Within PBEsol on r²SCAN+rVV10 geometries, anatase TiO2 with 2 Al for Ti and 1 O vacancy in 8 formula units (lowest arrangement found, (101) film at 0% biaxial strain, space group P-1, the ideal anatase cell's axes) (remark: this method missed its lab check; the anatase cell is partly reconstructed; for one orientation of the dopants) is found to have an ε∞ along a of 5.53, an ε∞ along b of 5.55 and an ε∞ (E ∥ c) of 5.57.
Within GGA-PBEsol, Ge-doped rutile TiO2 (1 Ge replacing Ti in 8 formula units) (C2/m phase in a (001) film, misfit strain um = 0%, referred to ideal rutile axes a ≤ b) (remark: the same calculation in PBEsol on the r2SCAN+rVV10 structure missed its lab check) is found to have an ε∞ along a of 6.76, an ε∞ along b of 6.76 and an ε∞ (E ∥ c) of 8.14.
rutile TiO2 ((001) film strained 25% of the way to the lattice of RuO2, space group P42/mnm, the ideal rutile cell's axes a ≤ b) was studied in PBEsol on r²SCAN+rVV10 geometries (remark: this method missed its lab check), where its ε∞ along a equals 7.47, its ε∞ along b equals 7.47 and its ε∞ (E ∥ c) equals 8.81.
Within DFT-LDA, Ruddlesden-Popper-type Sr3Ti2O7 with calcium substituting for 2 of the strontium atoms in 2 formula units (lowest arrangement found, stress-free, space group Cc, the ideal Ruddlesden-Popper cell's axes a ≤ b) (remark: the same calculation in PBEsol on the r2SCAN+rVV10 structure missed its lab check) is found to have an ε∞ along a of 5.50, an ε∞ along b of 5.50 and an ε∞ (E ∥ c) of 5.28.